When monoclinic KTlAg<sub>6</sub>Se<sub>4</sub> (space group Cm) is calculated with DFT (r2SCAN), the enthalpy of mixing ΔH<sub>mix</sub> from the C2/m end members KAg<sub>3</sub>Se<sub>2</sub> and TlAg<sub>3</sub>Se<sub>2</sub> is -0.472 meV/atom.